{"formula": "tetragonal barium phosphide (Ba3P2)", "sg": "I-42d", "xc": "r2SCAN+rVV10", "magnetization M [Bohr magnetons per atom]": 0.0}